First-principles data

According to r²SCAN, Ru self-diffusion along the coincidence interface of Ru(0001) with Al-terminated α-Al2O3(0001) (matched at 3:1 surface cells, rotated by 30°, Al2O3 strained by -1.6% and -1.6%) (remark: this method missed its lab check; an idealized interface; not relaxed in its magnetic state; the cell's two interfaces act on each other across the thin layer) has a Ru vacancy formation energy of 1.27 eV.